Simulation summary

Within vdW-DF, ordered BaCu₂SnSe₀.₅S₂.₅Te (space group P1) is found to have a directional harmonic mean hole mass ⟨1/mh*⟩⁻¹ of 0.804 m_0. Within r2SCAN+D4, C₉H₁₁ClN₂O (space group P1̄) (at p = 1.5 GPa) (remark: doubtful) is found to have a directional harmonic mean hole mass ⟨1/mh*⟩⁻¹ of 1.700 m_0.